We ran PBEsol on Sc substituting for Zn in zinc-blende ZnS in F-43m (1 in 27) (remark: doubtful) and found that its energy of substitution is -0.51 eV. We ran optB88-vdW on Mg substituting for Se (site 2 of 2) in GaSe in P-6m2 (1 in 16) (remark: doubtful: it includes the strain energy of another functional's geometry) and found that its energy of substitution is 2.27 eV. We ran PBEsol on Ru_{Co} in CoNiSi4 in Pmmn (1 out of 4) and found that its energy of substitution is 0.82 eV. We ran PET-OMat-S (machine-learned potential) on Si_{N} in Zr2N2Se in P6_3/mmc (1 out of 16) and found that its energy of substitution is 5.95 eV.